- a-InGaZnO4 obtained at a quenching rate of 270 K ps⁻¹, O atom (bonded to 1 In, 1 Ga and 2 Zn at 1.91 to 2.18 Å), quenched sample no. 7, free of defects: r2SCAN with semicore states (remark: such values missed their lab check; a learned potential made the glass) quadrupole coupling C_Q of ¹⁷O 2.14 MHz